HSE06@PBE gives a sheet of CdBiO2Cl (space group P21/m) (1 layer) a computed lowest direct bandgap of 4.346 eV.
WC predicts that zinc oxide(100) (space group #136) (t_film = 11.1 Å) has a computed lowest direct bandgap of 1.006 eV. In the lab, bulk ZnO (hexagonal, P63mc) shows a band gap of 3.3 eV.